Computed values

CaMgS2 in P4/mmm | PET-OMAD-S (machine-learned potential) | ΔE_f -1.80 eV atom⁻¹
ordered Mg₀.₂Cd₀.₈Te in I4̄m2, -3% biaxial strain in the (001) plane | PET-OMat-S (machine-learned potential) | mean atomic volume 35.2 Å³/atom
ZnCd3P8 in P1 | PBEsol | ε_s 11.5
SnSb₂Te₄ in R3̄m, +2.4% biaxial strain in the (0001) plane, other dimensions held | HISS | theoretical band-gap energy 0.70 eV
Cs₃K₃Br₂ClI₃ in Cm | HSE06 | theoretical band-gap energy 4.82 eV
In₄Bi₃SbS₄ in P1 | GW (G0W0@PBEsol) | theoretical band-gap energy 1.21 eV
Li₆SbO₅I in F4̄3m | SevenNet-l3i5 (machine-learned potential) (remark: without LO-TO splitting) | top zone-centre optical mode 717 1/cm
IrAl₇ in Cmmm | r2SCAN | compression modulus 129 GPa